DFT results

Ti4TaN4 in I4/m
functional: GGA-PBEsol
bulk modulus: 272 GPa

Bi$_{2}$Ce$_{3}$S (103) in Immm, orthorhombic
functional: r²SCAN
workfunction: 3.2 eV

Al$_{7}$InGd$_{8}$O$_{24}$ in P-1, triclinic
functional: r²SCAN
crystallographic density D$_{x}$: 7.50 g/cm³
E$_{compound}$ − E$_{competing}$ phases: 29 meV per atom
cohesive energy E$_{c}$: 6.65 eV per atom

AlNi$_{4}$Ge$_{3}$ (31-2) in Cm, monoclinic, no spin
functional: r²SCAN
surface energy σ: 1.6 J/m2

SnBeAg$_{2}$Te$_{4}$ in I-42m, tetragonal
functional: r2SCAN+rVV10
minimum anti-site pair energy: 0.13 eV

CuBa$_{2}$O$_{2}$I in P2$_{1}$/m, monoclinic
functional: r2SCAN+rVV10
STH level depth: 1.06 eV
E$_{ST}$ (hole): 0.47 eV

NiSc$_{2}$As in Amm2, orthorhombic
functional: r2SCAN+rVV10
bulk modulus: 113 GPa

ScCa$_{2}$SbO$_{6}$ in P2$_{1}$/c, monoclinic
functional: HSE
calculated band gap E$_{g}$: 5.8 eV